Crystal & Symmetry & Theory & Average volume per atom [Å³/atom] \\
\hline
LaZrAs & I4/mmm & r2SCAN & 24.9 \\
FeNiP & P-62m & r2SCAN & 11.3 \\